formula  symmetry  case  theory  remark  surface energy [J/m²]
RhPt4Al5  P4/m  (101) surface, 11.3 Å film  DFT (LDA)  doubtful: it includes the strain energy of another functional's geometry  2.0
(001) Ba2SnBi2 surface  Immm, no. 71  15.3 Å thin film  HISS  doubtful: it includes the strain energy of another functional's geometry  0.7
(100) Pd6SnTe2 surface  I4mm, no. 107  6.0 Å thin film  DFT-HSE06  doubtful: it includes the strain energy of another functional's geometry  0.9
Rh4Pd  Immm  (001) surface, 6.7 Å film  DFT-r2SCAN  -  2.6